1. calcite-type ScBO3 (R-3c), electrons: HSE06 + SOC maximum S²σ/τ at 300 K 14 ×10¹⁰ W/(m K² s), maximum S²σ/τ at 600 K 36 ×10¹⁰ W/(m K² s), maximum S²σ/τ at 900 K 55 ×10¹⁰ W/(m K² s)
2. barium lanthanum silver oxide (BaLaAgO₃) (P2₁/m, #11), electrons in the conduction band: HSE06 + SOC maximum S²σ/τ at 300 K 8.6 ×10¹⁰ W/(m K² s), maximum S²σ/τ at 600 K 23 ×10¹⁰ W/(m K² s), maximum S²σ/τ at 900 K 33 ×10¹⁰ W/(m K² s)
3. sodium tungsten oxide (Na₆WO₆) (R3̄, #148), at 300 K: DFT-r2SCAN ω at 50% κph accumulation 64 cm-1, ω at 90% κph accumulation 209 cm-1
4. SnAgGeO₅ (C2/c, #15): DFT-r2SCAN (remark: has imaginary modes) maximum imaginary frequency in the phonon spectrum (given as negative) -101 cm-1, phonon cutoff frequency 845 cm-1, highest LO phonon frequency at Γ 845 cm-1
5. tantalum cobalt silicide (TaCoSi) (Pnma, #62), valence-band holes: r2SCAN + SOC (remark: The undoped crystal's own electrons and holes change the coefficient by 10 μV/K or more up to 10²¹ per cm³ at 300 K, up to 10²¹ at 600 K and up to 10²¹ at 900 K, and the second set's often at heavier doping and lower temperature too. Those values, of which some even have their sign reversed, hang on the overlap, and on giving electrons and holes the same relaxation time. HSE06 gives these bands no gap) absolute Seebeck coefficient S(T = 600 K) at doping level N = 1e+18 cm⁻³ -2 μV/K, absolute Seebeck coefficient S(T = 600 K) at doping level N = 1e+19 cm⁻³ -2 μV/K, absolute Seebeck coefficient S(T = 600 K) at doping level N = 1e+20 cm⁻³ -1 μV/K, absolute Seebeck coefficient S(T = 600 K) at doping level N = 1e+21 cm⁻³ 12 μV/K
6. tungsten molybdenum selenide (W₇MoSe₁₆) (P6̄m2, #187): HSE06 + SOC a-axis electrical conductivity per relaxation time σ/τ of the undoped material at 900 K 0.0024 ×10¹⁸ per Ω m s, intrinsic σ/τ along c at 900 K 0.0014 ×10¹⁸ per Ω m s
7. gadolinium ruthenium oxide (GdRuO₄) (C2/c, #15): r2SCAN and HSE06 maximum polar-mode LO frequency ωLO 770 cm-1
8. mercury beryllium telluride (Hg₂BeTe₃) (Cmc2₁, #36), at 300 K: r2SCAN+rVV10 phonon thermal conductivity along the a axis 0.62 W m⁻¹ K⁻¹, lattice thermal conductivity along the b axis 0.74 W m⁻¹ K⁻¹, lattice thermal conductivity along [001] 0.80 W m⁻¹ K⁻¹
9. HgCu₂GeTe₂Se₂ (C2, #5): HSE06 + SOC intrinsic carrier concentration at 300 K 2.1e+15 per cm³, intrinsic carrier concentration at 600 K 2.6e+17 per cm³, intrinsic carrier concentration at 900 K 2.2e+18 per cm³
10. ScRa₂O₃F (I4mm, #107): DFT-r2SCAN vibrational free energy F_vib at T = 50 K 44 meV/atom, vibrational free energy F_vib at T = 100 K 40 meV/atom, vibrational free energy F_vib at T = 200 K 24 meV/atom, vibrational free energy F_vib at T = 298 K -2 meV/atom, vibrational free energy F_vib at T = 600 K -120 meV/atom, vibrational free energy F_vib at T = 1000 K -336 meV/atom
11. BiAuO3 (Pnma), at 600 K: r2SCAN+rVV10 median group velocity of heat-carrying phonons along the direction of highest thermal conductivity 1.7 km/s, median lifetime of phonons carrying heat along the best-conducting direction 6.3 ps
12. Sn₂Zn₂Sb₃P (C2, #5): r2SCAN+rVV10 and r2SCAN elastic stiffness constant C44 39.6 GPa, elastic stiffness constant C55 27.4 GPa, elastic stiffness constant C66 39.2 GPa, elastic stiffness constant C15 -8.8 GPa, elastic stiffness constant C25 0.1 GPa, elastic stiffness constant C35 9.2 GPa
13. silver magnesium platinum oxide (AgMgPt₂O₆) (Cmmm, #65), at 300 K: DFT-r2SCAN cubic anharmonic force as a percentage of the harmonic force at classical thermal displacements 13, four-phonon share of heat-carrying phonon scattering in per cent 10, coherence contribution to lattice thermal conductivity in percent 1
14. AgScP2O7 (C2): DFT-r2SCAN Fröhlich polaron constant α of conduction electrons 2.84, binding energy of the electron polaron 170 meV, electron polaron effective mass 1.1 m_0, mean polar LO phonon energy 58 meV
15. rubidium yttrium copper sulfide (RbY₂CuS₄) (Cmcm, #63), valence-band holes: r2SCAN + SOC (remark: The undoped crystal's own electrons and holes change the coefficient by 10 μV/K or more up to 10¹⁸ per cm³ at 900 K, and the second set's often at heavier doping and lower temperature too. Those values hang on the gap, and on giving electrons and holes the same relaxation time. r2SCAN usually makes a gap too narrow. HSE06 gives these bands a gap of 1.98 eV) absolute Seebeck coefficient S(T = 300 K) at doping level N = 1e+18 cm⁻³ 550 μV/K, absolute Seebeck coefficient S(T = 300 K) at doping level N = 1e+19 cm⁻³ 354 μV/K, absolute Seebeck coefficient S(T = 300 K) at doping level N = 1e+20 cm⁻³ 178 μV/K, absolute Seebeck coefficient S(T = 300 K) at doping level N = 1e+21 cm⁻³ 81 μV/K
16. 2H-GaP: DFT-r2SCAN Fröhlich α for holes 0.22, electron Fröhlich coupling constant 0.15
17. calcium molybdenum nitride (CaMoN₃) (C2/m, #12), at 300 K: DFT-r2SCAN phonon frequency below which 50% of the heat is carried for a grain size of 100 nm 102 cm-1, phonon frequency below which 90% of the heat is carried for a grain size of 100 nm 250 cm-1
18. LaCaAsTe (R3m, #160), at 300 K: r2SCAN+rVV10 Λ_median of heat-carrying phonons 35 nm, median heat-carrier speed 1.8 km/s, median relaxation time of heat-carrying phonons 17 ps
19. Cd₄Te₃S (Pmm2, #25): r2SCAN and r2SCAN+rVV10 maximum polar-mode LO frequency ωLO 274 cm-1
20. AgSbS₃ (R3̄, #148): r2SCAN and r2SCAN+rVV10 ion-clamped dielectric constant 9.96, lattice contribution to the static dielectric constant 4.72, index of refraction 3.16, Δn 0.761, below-gap reflectance 0.269, electronic polarizability volume 19.5 Å³ per formula unit
21. strontium zinc arsenide (SrZn₂As₂) (P3̄m1, #164): DFT-r2SCAN pressure coefficient of the highest-frequency mode 5.7 cm-1/GPa, Grueneisen coefficient of the highest-lying vibrational mode 1.82, smallest Gruneisen parameter of phonon modes at 50 cm-1 and above 0.9, B 62 GPa
22. manganese chromium oxide (Mn₅CrO₈) (C2/m, #12): r2SCAN+U u_rms(Mn) along a at 298 K 0.073 Å, square root of the b-axis mean-square displacement of Mn at 298 K 0.069 Å, u_rms,∥c(Mn, 298 K) 0.071 Å, u_rms(Cr) along a at 298 K 0.061 Å, square root of the b-axis mean-square displacement of Cr at 298 K 0.066 Å, u_rms,∥c(Cr, 298 K) 0.061 Å
23. magnesium arsenide (MgAs₂) (I4₁22, #98), electrons in the conduction band: r2SCAN + SOC absolute Seebeck coefficient S(T = 600 K) at doping level N = 1e+18 cm⁻³ -385 μV/K, absolute Seebeck coefficient S(T = 600 K) at doping level N = 1e+19 cm⁻³ -209 μV/K, absolute Seebeck coefficient S(T = 600 K) at doping level N = 1e+20 cm⁻³ -138 μV/K
24. Cd₂HgSeS₂ (Cmc2₁, #36): r2SCAN+rVV10 and r2SCAN elastic stiffness constant C44 12.3 GPa, elastic stiffness constant C55 12.0 GPa, elastic stiffness constant C66 13.4 GPa